First-principles data

crystal & case & theory & result \\
\hline
gaseous B2Cl4⁻ & doublet, anion of: diboron tetrachloride & ωB97X-D3(BJ) & net charge on each Cl atom from Hirshfeld population analysis -0.20 e; net charge on each B atom from Hirshfeld population analysis -0.09 e; Hirshfeld spin population ρ$_{spin}$ of each Cl 0.07; Hirshfeld spin population ρ$_{spin}$ of each B 0.35 \\
gaseous Si2HCl5 & name: pentachlorodisilane & ωB97X-D3(BJ) & net charge on each Cl atom from Hirshfeld population analysis -0.09 e; sum of Hirshfeld atomic charges in the SiH group 0.20 e; Hirshfeld charge on the Si atom not bonded to H 0.25 e \\